AuTeSe in P2/c, No. 13, neutral vacancy on the Au sublattice (4-fold site), periodic cell with 24 atoms; PBEsol; N(E) within ~0.4 eV of E<sub>F</sub>: 0.440 states/eV per atom